## ordered Ba0.5Sr0.5Sb2 (P-1, triclinic), superlattice with 2/2 periodicity
PBEsol results
atomic volume: 32.2 Å³ per atom

## Na2TiAlTe4 (P-3m1), 2 + 2 superlattice
vdW-DF2 results
atomic volume: 29.3 Å³ per atom

## InGaP2 (P3m1), 3 + 3 superlattice
MACE-MPA-0+D3(BJ) (machine-learned potential) results
atomic volume: 23.1 Å³ per atom

## ZrCd6 (Fm-3m, cubic)
PBEsol results
atomic volume: 23.1 Å³ per atom

## ZnWN2 (P63mc)
WC results
atomic volume: 10.6 Å³ per atom

## Ti2Fe2Ir2AlGa (P-4m2, tetragonal), superlattice with 1/1 periodicity
rMS-RPBEl results
atomic volume: 13.3 Å³ per atom

## Mg2Pt2AlGa (P-6m2), 1 + 1 superlattice
revTPSS results
atomic volume: 15.9 Å³ per atom

## Ga2S2Te (I41md, tetragonal)
PBEsol results
atomic volume: 25.1 Å³ per atom

## LaPdGaN (P4/nmm, tetragonal)
BEEF-vdW results
atomic volume: 18.2 Å³ per atom

## Ba2ScBiN6 (P4/mmm, tetragonal), superlattice with 2/2 periodicity
r2SCAN results
atomic volume: 16.2 Å³ per atom

## MnFePt2Ni4 (P-4m2, tetragonal), superlattice with 2/2 periodicity
SevenNet-0 (machine-learned potential) results
atomic volume: 12.6 Å³ per atom

## TiCoB3 (Cmcm, orthorhombic)
PET-OMat-S (machine-learned potential) results
atomic volume: 8.3 Å³ per atom

## Pt5Ru (Cmmm)
PBEsol results
atomic volume: 14.7 Å³ per atom

## TiWMn (I4mm)
PBEsol results
atomic volume: 13.8 Å³ per atom

## NpAl2 (P6/mmm, hexagonal)
MACE-MPA-0 (machine-learned potential) results
atomic volume: 18.6 Å³ per atom

## RhPtAg (P2/m, monoclinic), superlattice with 1/1 periodicity
BLYP results
atomic volume: 16.7 Å³ per atom

## AgAuAl2S4 (P3m1, trigonal), superlattice with 3/3 periodicity
PET-OMat-S (machine-learned potential) results
atomic volume: 18.6 Å³ per atom

## Ba3PtPd4Au4 (C2/m, monoclinic), superlattice with 1/1 periodicity
PBEsol results
atomic volume: 20.8 Å³ per atom

## Cd2HgSe2Te (Imm2, orthorhombic)
r2SCAN results
atomic volume: 31.0 Å³ per atom

## ordered Nb3Te0.5S0.5 (Pm-3, cubic), superlattice with 1/1 periodicity
AM05 results
atomic volume: 17.0 Å³ per atom

## Hf4Ir3Rh3 (Cmmm, orthorhombic), superlattice with 1/1 periodicity
PBEsol results
atomic volume: 16.4 Å³ per atom

## Ta3W3Au2 (R32, rhombohedral), superlattice with 1/1 periodicity
HISS results
atomic volume: 16.7 Å³ per atom

## SnCdTe2 (P63mc, hexagonal)
rev-vdW-DF2 results
atomic volume: 36.6 Å³ per atom

## Sc2RuLi (Fm-3m, cubic)
r2SCAN results
atomic volume: 17.3 Å³ per atom